Computed values

formula & case & method & remark & reaction enthalpy at 298 K [eV] \\
\hline
the reaction Cu(hfac)(cod)(g) + 2 AlH3(N(CH3)3)(g) → CuAl(s) + AlH2(hfac)(g) + cod(g) + 2 N(CH3)3(g) + 2 H2(g) & cod: 1,5-cyclooctadiene, hfac: hexafluoroacetylacetonate & ωB97M-V with measured sublimation enthalpies and rev-vdW-DF2's formation energy of the solid & this method missed its lab check & -1.24 \\
the reaction Pt(acac)2(g) → Pt(s) + 3 C2H4(g) + 4 CO(g) + H2(g) & acac: acetylacetonate & ωB97M-V with measured sublimation enthalpies & this method missed its lab check & 3.30 \\
reaction Rh(EtCp)(CO)2(g) + 0.4565 (CH3)3CNH2(g) → Rh(s) + 1.196 cyclo[C(CHCH3)CHCHCHCH](g) + 2 HCHO(g) + 0.4565 HCN(g) & - & CCSD(T) with measured sublimation enthalpies & - & 3.47 \\
reaction Ru(CO)4(g) + Al(CH3)3(g) → RuAl(s) + 3/2 C2H6(g) + 4 CO(g) & - & CCSD(T) with measured sublimation enthalpies and rev-vdW-DF2's formation energy of the solid & - & -1.45 \\
reaction MoI4 (gas) + 10/3 SiH3CH3 (gas) → MoSi2 (solid) + 4/3 SiI3CH3 (gas) + 4 H2 (gas) + 2 CH4 (gas) & - & CCSD(T) with measured sublimation enthalpies and rev-vdW-DF2's formation energy of the solid & - & -5.19 \\
reaction Ru(dmpd)2(g) + H2(g) → Ru(s) + 2 Hdmpd(g) & Hdmpd: 2,4-dimethyl-1,3-pentadiene, dmpd: 2,4-dimethylpentadienyl & CCSD(T) with measured sublimation enthalpies & - & -0.94 \\
reaction 2 MoOCl4(g) + 3 SiH4(g) → Mo(s) + MoO2Cl2(g) + 3 SiCl2(g) + 6 H2(g) & - & ωB97M(2) with measured sublimation enthalpies & the same calculation in ωB97M-V missed its lab check & -0.70 \\
the reaction 1/2 [Cu(iPr-amd)]2(g) + 1/2 Al(CH3)3(g) → Cu(s) + 1/2 Al(iPr-amd)(CH3)2(g) + 1/2 HiPr-amd(g) + 1/4 C2H4(g) & HiPr-amd: N,N'-diisopropylacetamidine, iPr-amd: N,N'-diisopropylacetamidinate & ωB97M(2) with measured sublimation enthalpies & the same calculation in ωB97M-V missed its lab check & -0.70 \\